Simulation summary

gaseous ZrCl(NMe2)2 (name: chlorobis(dimethylamido)zirconium) was studied in binary-encounter-Bethe (BEB) theory on G0W0 levels//ωB97X-D3(BJ) (remark: not checked against measurements), where its maximum total ionisation cross section by electron impact equals 26.4 Å² and its electron energy at the peak of the ionisation cross section equals 70 eV.
gaseous GeH3(OiPr) (name: isopropoxygermane) was studied in binary-encounter-Bethe (BEB) theory on G0W0 levels//ωB97X-D3(BJ) (remark: not checked against measurements), where its Maxwellian EII rate coefficient at kT_e = 2 eV equals 2.5e-16 m³/s, its Maxwellian EII rate coefficient at kT_e = 3 eV equals 2.4e-15 m³/s, its Maxwellian EII rate coefficient at kT_e = 5 eV equals 1.8e-14 m³/s and its Maxwellian EII rate coefficient at kT_e = 10 eV equals 1e-13 m³/s.